According to SevenNet-0 (machine-learned potential), V2MoSi in Ama2 has an atomic volume of 14 Å^3/atom.